| Formula | Symmetry | System | measured | Functional | Remark | Result |
|---|---|---|---|---|---|---|
| RbLiHfS$_3$ | Cmcm | at 300 K | - | r2SCAN meta-GGA | - | lattice thermal conductivity (a) 3.9 W/(m K); lattice thermal conductivity (b) 0.93 W/(m K); lattice thermal conductivity (c) 3.2 W/(m K) |
| Cs$_2$IrTe$_3$O$_{12}$ | C2/m | at 600 K | - | r2SCAN meta-GGA | - | lattice thermal conductivity (a) 1.7 W/(m K); lattice thermal conductivity (b) 2.0 W/(m K); lattice thermal conductivity (c) 1.8 W/(m K) |
| Zr$_3$Pt$_4$Sb$_4$ | I-42m | at 600 K | - | r2SCAN meta-GGA | - | lattice thermal conductivity 3.9 W/(m K); isotopically pure lattice thermal conductivity 3.9 W/(m K); lattice thermal conductivity in 100 nm grains 2.5 W/(m K); lattice thermal diffusivity 2.2 mm²/s; isochoric heat capacity 1.76 MJ/(m³ K); heat capacity weighted anharmonic linewidth percent of frequency 1.1 |
| HgCd2S3 | Cmc21 | at 300 K | - | r2SCAN+rVV10 | - | lattice thermal conductivity (a) 1.3 W/(m K); lattice thermal conductivity (b) 1.2 W/(m K); lattice thermal conductivity (c) 1.5 W/(m K) |
| Mg$_2$MnHfO$_6$ | R3 | at 300 K | - | r2SCAN+U | - | lattice thermal conductivity 9.6 W/(m K); isotopically pure lattice thermal conductivity 9.7 W/(m K); lattice thermal conductivity in 100 nm grains 5.1 W/(m K); lattice thermal diffusivity 3.3 mm²/s; isochoric heat capacity 2.94 MJ/(m³ K); heat capacity weighted anharmonic linewidth percent of frequency 1.3 |
| Ba4YbRu3O12 | Cm | at 600 K | - | r2SCAN meta-GGA | - | lattice thermal conductivity 1.2 W/(m K); isotopically pure lattice thermal conductivity 1.2 W/(m K); lattice thermal conductivity in 100 nm grains 1.1 W/(m K); lattice thermal diffusivity 0.45 mm²/s; isochoric heat capacity 2.72 MJ/(m³ K); heat capacity weighted anharmonic linewidth percent of frequency 5.2 |
| γ′-Ni$_3$Al | - | at 300 K | thermal conductivity 28.85 W/(m K) (L1_2) | r2SCAN meta-GGA | metallic, and in good metals electrons carry most of the heat; the lattice part leaves out scattering by electrons, so may be too high | lattice thermal conductivity 20 W/(m K); isotopically pure lattice thermal conductivity 22 W/(m K); lattice thermal conductivity in 100 nm grains 15 W/(m K); lattice thermal diffusivity 6.0 mm²/s; isochoric heat capacity 3.39 MJ/(m³ K); heat capacity weighted anharmonic linewidth percent of frequency 0.97 |
| CdCl2-type MnCl$_2$ | - | at 300 K | - | r2SCAN+U+rVV10 | - | lattice thermal conductivity 4.1 W/(m K); isotopically pure lattice thermal conductivity 4.2 W/(m K); lattice thermal conductivity in 100 nm grains 3.2 W/(m K); lattice thermal diffusivity 2.4 mm²/s; isochoric heat capacity 1.70 MJ/(m³ K); heat capacity weighted anharmonic linewidth percent of frequency 3.1 |
| NiAlCrO$_4$ | P4$_1$ | at 600 K | - | r2SCAN+U | - | lattice thermal conductivity (a) 4.6 W/(m K); lattice thermal conductivity (b) 4.6 W/(m K); lattice thermal conductivity (c) 5.3 W/(m K) |
| bartelkeite (PbFeGe$_3$O$_7$(OH)$_2$·H$_2$O) | - | at 300 K | - | r2SCAN+U | - | lattice thermal conductivity (a) 2.4 W/(m K); lattice thermal conductivity (b) 2.5 W/(m K); lattice thermal conductivity (c) 1.9 W/(m K) |
| ScSnMoO6 | P42nm | at 300 K | - | r2SCAN+U | - | lattice thermal conductivity 13 W/(m K); isotopically pure lattice thermal conductivity 14 W/(m K); lattice thermal conductivity in 100 nm grains 8.0 W/(m K); lattice thermal diffusivity 5.1 mm²/s; isochoric heat capacity 2.64 MJ/(m³ K); heat capacity weighted anharmonic linewidth percent of frequency 1.6 |
| Cu$_2$NiGeO$_4$ | P2/m | at 300 K | - | r2SCAN+U | - | lattice thermal conductivity 28 W/(m K); isotopically pure lattice thermal conductivity 28 W/(m K); lattice thermal conductivity in 100 nm grains 12 W/(m K); lattice thermal diffusivity 9.5 mm²/s; isochoric heat capacity 2.92 MJ/(m³ K); heat capacity weighted anharmonic linewidth percent of frequency 1.2 |
| Ca$_2$CrTaO$_6$ | P2$_1$/c | at 600 K | - | r2SCAN+U | - | lattice thermal conductivity 3.6 W/(m K); isotopically pure lattice thermal conductivity 3.6 W/(m K); lattice thermal conductivity in 100 nm grains 2.9 W/(m K); lattice thermal diffusivity 1.1 mm²/s; isochoric heat capacity 3.35 MJ/(m³ K); heat capacity weighted anharmonic linewidth percent of frequency 3.8 |
| Sn$_3$O$_4$ | P2$_1$/c | at 300 K | - | r2SCAN+rVV10 | - | lattice thermal conductivity 8.6 W/(m K); isotopically pure lattice thermal conductivity 8.8 W/(m K); lattice thermal conductivity in 100 nm grains 4.5 W/(m K); lattice thermal diffusivity 4.2 mm²/s; isochoric heat capacity 2.05 MJ/(m³ K); heat capacity weighted anharmonic linewidth percent of frequency 1.2 |
| MnGaTaO$_6$ | P4$_2$nm | at 600 K | - | r2SCAN+U | - | lattice thermal conductivity (a) 4.8 W/(m K); lattice thermal conductivity (b) 4.8 W/(m K); lattice thermal conductivity (c) 5.0 W/(m K) |
| double perovskite Dy$_2$NiMnO$_6$ | - | at 600 K | - | r2SCAN+U | - | lattice thermal conductivity (a) 3.4 W/(m K); lattice thermal conductivity (b) 3.5 W/(m K); lattice thermal conductivity (c) 3.6 W/(m K) |